luzonite-type In0.75Ga0.25As (space group P-43m), nickel interstitial (Ni_i) by r2SCAN+rVV10, against HSE06's band edges -> donor energy level below the bottom of the conduction band 0.10 eV, ionisation energy of the defect's deepest level with respect to the closer band edge 0.10 eV
Zr4ZnN3 (space group P63/mmc), neutral nitrogen-site vacancy (V_N) by r²SCAN -> net moment change per monovacancy (ΔM_vac) 0.00 μ_B
In3AsSe6 (space group Cm) by HSE06 -> calculated direct band gap 1.93 eV, calculated Eg (with SOC) 1.24 eV
GaIr2O6 (space group P321), (10-10) surface by r²SCAN -> work function φ 6.20 eV
InNi4Sc (space group F-43m) by r²SCAN -> enthalpy of formation -0.40 eV atom⁻¹
GdO4N (space group Aem2) by HSE06 -> calculated direct band gap 4.86 eV
monoclinic Nb6C5 by the RPA on formation and cohesion (on r2SCAN's orbitals) -> E_f (RPA) -0.72 eV atom⁻¹, atomisation energy per atom within the random phase approximation (RPA) 7.74 eV atom⁻¹
BiAgTe (space group C2/m) by r2SCAN+rVV10 -> crystallographic density Dx 7.75 g/cm^3, energy above the lowest-energy combination of other phases 163 meV/atom, cohesive energy 2.73 eV atom⁻¹, total DOS at the Fermi energy 0.11 per eV per atom
HgBiCsTe3(010) slab (space group Cmcm) by r2SCAN+rVV10 (remark: may be polar) -> specific surface energy 0.54 J/m^2
ordered MgTe0.75Se0.25 (space group P-4m2) by DD-r2SCANH with spin-orbit coupling -> energy by which the lowest direct gap exceeds the band gap with the DD-r2SCANH functional 0.00 eV
Ni3Tl2F8 (space group R-3m) by r2SCAN+U -> enthalpy of formation -2.16 eV atom⁻¹
Sc2SbS(10-14) slab (space group R-3m) by r2SCAN+rVV10 -> specific surface energy 0.67 J/m^2
Al3Co3Si4 (space group Im-3m) by r²SCAN -> magnetic moment per atom 0.00 μ_B/atom
GaN by r2SCAN+rVV10 -> elastic shear modulus 114 GPa, tensile modulus 287 GPa [experiment: shear modulus 118 GPa, Young's modulus 295 GPa (nanoindentation)]
spinel MoNa2O4(100) slab by r²SCAN -> specific surface energy 0.52 J/m^2
GaCaLiN2 (space group P21/c) by r²SCAN -> average volume per atom 11.7 Å³/atom